DFT results

Within RPBE//rev-vdW-DF2, Ta(CH3OH)(NH) adsorbed on (10-11)-oriented ε-TaN terminated by nitrogen atoms (remark: the same calculation in rev-vdW-DF2 missed its lab check) is found to have a formation energy with Ta(s), CH4(g), H2O(g), NH3(g) and H2(g) as reference species of 0.49 eV. Within rev-vdW-DF2, the reaction TaCl5* + AlH3* → AlH3Cl* + TaCl4* on Al-terminated Al3Ta(110) is found to have a r(Ta···Cl) of the scissile bond in the transition structure of 3.27 angstrom, a dTS(Cl-Al), forming bond of 2.68 angstrom, an imaginary frequency of the transition state (magnitude, rigid slab) of 77 cm-1, a net charge on the adsorbate at the saddle point (Bader partitioning) of -2.78 e and a zero-point energy correction to the forward activation energy of -0.01 eV. Within RPBE, Al at the Σ3(112)[1-10] symmetric tilt GB in fcc Cu (1.6 solute atoms per nm²) (remark: the same calculation in r2SCAN missed its lab check) is found to have an energy change on moving the solute from its most stable bulk Cu site to the most stable segregation site (negative if bound) of -0.05 eV. Within BEEF-vdW on rev-vdW-DF2 geometries, an ordered monolayer of the carboxylic acid C3H6O2 (R-COOH → RCOO* + H*, R = ethyl, H* on a surface anion) on pristine (-111) facet of monoclinic-phase HfO2 (remark: not checked against measurements; a small difference, which magnifies errors) is found to have a ΔE_rxn per additional molecule for a coverage change from 2.29 to 4.58 nm⁻² (exothermic if negative) of -1.2 eV. Within r²SCAN, interstitial F next to interstitial F in 4H-SiC in P63mc (4H polytype, charge 0, C1 symmetry, atom: the defect's F nearest to C, with 1 C and 1 Si as neighbours) is found to have an angle at the fluorine atom between its bonds to C and Si of 134 deg. Within r²SCAN+rVV10, Pt/1T-PtSe2 monolayer with one upper-face Se monovacancy (one Pt atom, no substrate) (where it lands from above) (remark: this method missed its lab check) is found to have a z − z_mid, with z_mid the mid-plane of the sheet of 1.37 angstrom. B11 ZrAg in P4/nmm (r2SCAN structure) was studied in r²SCAN + Boltzmann transport with a constant relaxation time (remark: this method missed its lab check on Hall coefficients for a constant mean free path; a component's sign depends on the scattering that is assumed), where its low-field Hall coefficient R0 for H ∥ a at T = 295 K equals 1.04 ×10⁻¹⁰ m³/C, its low-field ordinary RH (295 K, H ∥ c) equals 1.02 ×10⁻¹⁰ m³/C and its ordinary Hall coefficient R0 in the weak-field limit at 295 K, averaged over directions (negative for electron-like carriers) equals 1.03 ×10⁻¹⁰ m³/C. Within unimolecular rate theory on PBE0-D3(BJ), gaseous Al(hfac)Cl2 (10 Pa in 100 Pa of N2, hfac: hexafluoroacetylacetonate) (remark: the same calculation in ωB97M-V missed its lab check on main-group rates; faster routes may be missing) is found to have a lg(k_upper / s⁻¹) at 100 °C, one-step unimolecular decomposition, sum over channels of -32.5, a lg(k_upper / s⁻¹) at 200 °C, one-step unimolecular decomposition, sum over channels of -21.3, a lg(k_upper / s⁻¹) at 300 °C, one-step unimolecular decomposition, sum over channels of -14.0, a lg(k_upper / s⁻¹) at 400 °C, one-step unimolecular decomposition, sum over channels of -8.9 and a temperature at which the maximum estimate of the total one-step unimolecular dissociation rate reaches 0.01 s⁻¹ of 610 °C. C2/m β-Ga2O3 with 8.33% Si-for-Ga substitution (3.2×10²¹ dopants per cm³) (periodic array of neutral dopants, site beside 4 O, at the undoped r2SCAN lattice, no spin-orbit coupling) was studied in LAK on r²SCAN geometries (remark: the same calculation in HSE06 missed its lab check), where its computed doping-induced change in the separation of the host-like conduction and valence band edges equals -0.035 eV. Within HSE06, the N_i defect in low quartz (silicon dioxide) (charge -2, spin 1/2, about C1 symmetry, nucleus: O with 2 Si at 1.71 to 1.76 Å, part of the defect, 2.14 Å from the atom with the most spin) (remark: this charge is never the stable one) is found to have a ¹⁷O A-tensor eigenvalue of smallest magnitude of 20.9 MHz, a ¹⁷O principal hyperfine coupling constant (middle by magnitude) of 21.7 MHz, a largest-magnitude principal value of the ¹⁷O hyperfine tensor of -114 MHz and a core-polarization contribution to the ¹⁷O isotropic hyperfine coupling constant of 38.0 MHz. Within HSE06, the Pt_Ga defect in beta-gallia in C2/m, #12 (on the Ga site with 6 O neighbours at a mean 2.00 Å, net spin 1 μB at charge 0 and 0 μB at charge -1) (remark: a lower electronic state was found; the carrier changes its orbital on the way; the host also self-traps holes; such barriers missed their lab check, and real ones can be far lower) is found to have a height of the crossing point above the initial-state minimum in the configuration coordinate diagram, hole capture at q = -1 of 1.74 eV and an activation barrier for capture of a hole at charge -1, Marcus model of 1.19 eV. the first transition state in the aqueous cleavage of the Si-O bond of Si(OH)3-OSn(OH)3 (a cluster model of a silicate of Sn) by F⁻ (3 further explicit waters, etchant at 1 mol/L, associative path; at this point: Si-F forms) was studied in B3LYP-D4/C-PCM, where its length of the Si–O bond to the leaving group equals 1.627 angstrom, its absolute value of the imaginary frequency equals 84 cm-1, its internuclear distance of the nascent Si–F bond equals 2.003 angstrom and its angle θ between the incipient bond and the bond to the leaving group (LG) equals 88 deg. Within r²SCAN-D4//PBE0-D3(BJ), the gas-phase reaction InEt2(hmds) → InEt2 + hmds (hmds: bis(trimethylsilyl)amido) (remark: not checked against measurements) is found to have a bond-breaking enthalpy at 298 K of 326.6 kJ mol⁻¹. A Ga atom (bonded to 4 O; 4.00 Å from the defect) at an O vacancy holding two H (charge 0; as two H on metals; the missing O was bonded to 3 Ga; nearest metals Ga at 1.6 Å, Ga at 2.2 Å, Ga at 3.1 Å, Zn at 3.2 Å and Ga at 3.3 Å) in amorphous gallium zinc oxide with an atomic Ga:Zn ratio of 2:1 was studied in r²SCAN (remark: such values missed their lab check; a learned potential made the glass), where its ⁷¹Ga quadrupole coupling constant (C_Q) equals -15.0 MHz and its quadrupolar asymmetry parameter ηQ equals 0.43. wurtzite GaN co-doped with Ca (25% of cation sites) and Ge (25% of cation sites) (stress-free, one quasi-random Ga24Ca12Ge12N48 cell) was studied in r²SCAN+rVV10, where its volume per cation equals 25.22 Å³, its c/a lattice parameter ratio equals 1.588 and its average internal parameter u equals 0.3834. an isolated pair of neutral N and Br atoms (lowest electronic state found, relative to the separate atoms) was studied in scalar-relativistic MP2 (remark: not checked against measurements), where its pair potential V(r) at r = 1.1 Å equals 20.58 eV, its pair potential V(r) at r = 1.2 Å equals 10.30 eV, its pair potential V(r) at r = 1.3 Å equals 4.352 eV, its pair potential V(r) at r = 1.4 Å equals 1.006 eV, its pair potential V(r) at r = 1.5 Å equals -0.791 eV and its pair potential V(r) at r = 1.6 Å equals -1.675 eV. Within r²SCAN+rVV10 + harmonic transition-state theory on rescaled r²SCAN geometries and vibrations, interstitial He diffusion in Al3Sc (scandium trialuminide) in Pm-3m, #221 (remark: not checked against measurements; most of the impurity would be trapped at vacancies, so a measured diffusivity would be lower) is found to have a log10 of the diffusion coefficient in m²/s at 100 °C of -19.2, a log10 of the diffusion coefficient in m²/s at 400 °C of -13.0, a log10 of the diffusion coefficient in m²/s at 800 °C of -10.1, a diffusion Ea (local Arrhenius slope, 400 °C) of 1.03 eV and a log10 of the diffusion pre-exponential factor D0 (m²/s) at 400 °C of -5.3. RuAl (ruthenium aluminide) in Pm-3m, #221 (under a constant hydrostatic pressure of 8 GPa, in shear on (110) along [001], other stresses relaxed, stress and strain counted from the hydrostatic state) was studied in r²SCAN (remark: not checked against measurements; run without spin, though a magnetic state lies lower at the highest stress; approximate; only a few wavevectors were tested), where its soft-phonon-limited theoretical strength (true stress) equals 20.2 GPa and its engineering shear strain at the onset of instability equals 18.5 %. Within r²SCAN, an O atom (bonded to 2 Ga and 1 Zn; 3.57 Å from the defect) at an O vacancy (charge 0; the missing O was bonded to 1 In, 1 Ga and 1 Zn; nearest metals Ga at 1.5 Å, Zn at 1.8 Å, In at 1.8 Å, In at 3.4 Å and Zn at 3.4 Å) in amorphous InGaZnO4 (cooled at 3 K/ps) (remark: not checked against measurements; a learned potential made the glass; with the core hole its sign may differ) is found to have an initial-state oxygen 1s core-electron binding energy minus its mean value in the film without defects of -0.37 eV and an O 1s BE shift (initial state only, same atom, defective minus pristine) of -0.06 eV. Within PBE0-D3(BJ)/SMD//B3LYP-D4, the aqueous cleavage of the In-P bond of In(OH)2(H2O)-PH2 (a cluster model of InP) by OH⁻ (3 further explicit waters, etchant at 1 mol/L, hydrolysis) (remark: this method missed its lab check; the change with temperature is unreliable; the metal has fewer neighbors than in many solids, so may react far more easily than its film; the metal may hold too few waters; ωB97M-V's barriers on metals are below measured ones) is found to have a base-10 logarithm of the per-bond Eyring rate in s⁻¹ at 80 °C and an etchant concentration of 1 mol L⁻¹ of -4.4. the sublimation 1/2 Zr2(C8H13O3)2(OiPr)6(s) → ZrC17H34O6(g) (C8H13O3 has SMILES CC([O-])=CC(=O)OC(C)(C)C) (molecular crystal, space group P-1, 2 formula units per primitive cell) was studied in rev-vdW-DF2 (remark: this method missed its lab check on differences between like compounds; this functional's sublimation energies depend on the pseudopotentials), where its electronic energy change on sublimation (no vibrational terms) equals 180.8 kJ mol⁻¹ and its heat of sublimation at 298 K equals 176.7 kJ mol⁻¹. N on O's site in amorphous In-Ga-Zn oxide (In:Ga:Zn = 1:4:1) (at an O site originally bonded to Ga at 1.83 Å, Ga at 1.87 Å, In at 2.25 Å) was studied in r²SCAN (remark: a learned potential made the glass; not checked against measurements, and a related check on crystals missed; one site in one model), where its O-vacancy filling reaction energy vs. ½N2 (q_empty = 0, q_filled = -1, EF at CBM, favorable below zero) equals -0.11 eV and its O-vacancy filling reaction energy vs. ½N2 (q_empty = +2, q_filled = -1, EF at CBM, favorable below zero) equals -0.47 eV. Within a mean-field microkinetic model on rev-vdW-DF2 (worse than guessing on published processes), thermal ALD of Mo on Mo(321) from MoO2I2, then HCOOH (doses: 10 Pa for 2 s then 100 Pa for 10 s, with 5 s purges) (remark: this model missed its lab check; every site acts as a step edge in the model; saturation is unsure, as dense layers rebuild the surface; no growth of Mo, with solid MoO2 favoured; that may be false, as this functional puts deposition too far uphill; not yet steady) is found to have a net Mo deposition per ALD cycle at 200 °C of 0.023 atoms/nm². An O atom (bonded to 2 Ga and 1 Zn; 3.88 Å from the defect) at interstitial H (charge +1; as a hydroxyl; nearest metals Zn at 2.4 Å, In at 2.6 Å, Ga at 2.6 Å, In at 2.8 Å and In at 3.1 Å) in amorphous oxide with a metal composition of In:Ga:Zn = 5:1:3 was studied in r²SCAN (remark: not checked against measurements; a learned potential made the glass; without the cell's charged background, about 0.2 eV higher per unit of positive charge; with the core hole its sign may differ), where its initial-state oxygen 1s core-electron binding energy minus its mean value in the film without defects equals -0.04 eV and its O 1s BE shift (initial state only, same atom, defective minus pristine) equals 0.07 eV. Within scalar-relativistic PBE0, an isolated system of one neutral helium atom and one neutral oxygen atom (lowest electronic state found, relative to the separate atoms) (remark: not checked against measurements) is found to have a pair potential V(r) at r = 0.6 Å of 17.31 eV, a pair potential V(r) at r = 0.7 Å of 8.773 eV, a pair potential V(r) at r = 0.8 Å of 5.014 eV, a pair potential V(r) at r = 0.9 Å of 3.413 eV, a pair potential V(r) at r = 1 Å of 2.765 eV and a pair potential V(r) at r = 1.1 Å of 2.535 eV. Within transition-state theory on optB88-vdW//r²SCAN+rVV10 (no better than guessing on published processes), the initial uptake of bis(ethylcyclopentadienyl)ruthenium after the inhibitor acetylacetone (enol) (100 Pa; a full layer wherever it stays) on clean Co(0001) vs. SiOCH modelled as methylated a-SiO2 with 2.8 Si-CH3/nm² and 1.4 OH/nm² (precursor at 10 Pa) (remark: r2SCAN+rVV10 missed its lab check on sticking probabilities; first steps on ideal surfaces, not a film's selectivity; one patch of a glass that a learned potential made; the limits are for a further step that takes 1 s or no time; the slab may have a lower form; this approach missed its lab check on selectivity; uptake on Co(0001) may be too high; uptake on SiOCH may be too high) is found to have a lower bound on log10(r_uptake on Co(0001) / r_uptake on SiOCH) at 150 °C of -12.2 and an upper limit of log10 of the uptake rate on Co(0001) over that on SiOCH at 150 °C of -8.5. Within r²SCAN-D4//ωB97X-D3(BJ), the gas-phase dissociative electron attachment e⁻ + ZrCl3(NH2) → ZrCl3⁻ + NH2 (remark: not checked against measurements; a ground state's spin is unsure) is found to have a thermodynamic threshold energy at 0 K of 2.84 eV. 4H-SiC:Sb (P63mc, [Sb] = 3.0×10²¹ cm⁻³, 6.25% of Si sites) (periodic array of neutral dopants, site beside 4 C (quasi-cubic), at the undoped r2SCAN lattice, site symmetry 3m, no spin-orbit coupling) was studied in r²SCAN (remark: the same calculation in HSE06 missed its lab check; another form is close in energy, and other methods may prefer it), where its computed shift in band-gap energy when the undoped host is given as many electrons, balanced by a uniform positive background charge equals -0.027 eV, its m*_opt (undoped host + jellium, same electron concentration) equals 0.508 m_0 and its unscreened free-carrier plasma energy of the undoped crystal with as many electrons and a uniform neutralising background equals 2.87 eV. The N_Si defect in Si (silicon) (charge +1, atom: Si with 1 N at 2.02 Å and 3 Si at 2.41 Å, 2.0 Å from the defect) was studied in HSE06 ΔSCF on r²SCAN geometries (remark: such values missed their lab check; one k-point can split like atoms by about 0.3 eV; the frozen core may make Si's shifts 10 to 20% too large), where its ΔEB(Si 2p) relative to the perfect crystal equals 1.52 eV. Within r²SCAN, CoSi2 (cobalt disilicide) in Fm-3m, #225 (fluorite-type structure, in biaxial tension in (111), equal strains in the plane, free along its normal) (remark: past the first instability in r2SCAN) is found to have a volume strain εV at 6% in-plane biaxial strain of 8.4 %, a volume strain εV at 8% in-plane biaxial strain of 11.6 %, a volume strain εV at 10% in-plane biaxial strain of 15.0 %, a volume strain εV at 12% in-plane biaxial strain of 18.6 %, a volume strain εV at 14% in-plane biaxial strain of 22.4 % and a volume strain εV at 16% in-plane biaxial strain of 26.1 %. Ga on N's site in wurtzite GaN in P63mc (net spin 0 μB at charge +4 and 1 μB at charge +3) was studied in DD-r²SCAN (remark: one charge is never the lowest (negative U); such values missed their lab check), where its photoluminescence linewidth at 0 K for recombination of a conduction-band electron with the defect in charge state +4 equals 0.40 eV. Within HISS, F-doped amorphous In-Zn-O (one F_O, In:Zn = 2:1) (at an O site originally bonded to Zn at 2.07 Å, Zn at 2.10 Å, In at 2.17 Å, In at 2.32 Å) (remark: a learned potential made the glass; not checked against measurements; one site in one model; includes a lasting rearrangement of the glass) is found to have a (+/-) thermodynamic transition level below the conduction band edge of -1.24 eV.